{"formula": "an O vacancy in amorphous InGaZnO4 (cooled at 270 K/ps)", "case": "168-atom sample no. 8, Fermi level at the conduction band minimum, against ½O2", "xc": "HSE", "remark": "a learned potential made the glass; not checked against measurements; corrected for the glass's own relaxation", "formation energy of the most stable site plus percolation barrier for migration, charge +2 [eV]": 3.63}